Calculated properties

Within r²SCAN, La3BiO7 [Cmcm] is found to have an average discharge voltage to a 1.5 V cutoff vs. Li metal of 2.05 V, a specific capacity for lithium down to 1.5 V of 182 mAh/g, a ΔV/V (Li half-cell, discharged to 1.5 V) of 25 % and a theoretical Bi redox share of the capacity, assuming full reduction of 100 %.